Simulation summary

Calculations on BaCaRuO₄ (space group I4mm) (-1% biaxial strain in the (001) plane) with DFT (PBEsol) yield a density of states N(E) averaged over approximately EF ± 0.2 eV of 0.476 states/eV per atom, a strain energy Es of 3.033 meV per atom and a ⟨σ∥⟩ (tension positive) of -3.672 GPa. Calculations on Pd2GaAl3 (space group Fmm2) with DFT (PBEsol) yield a density of states N(E) averaged over approximately EF ± 0.2 eV of 0.397 states/eV per atom.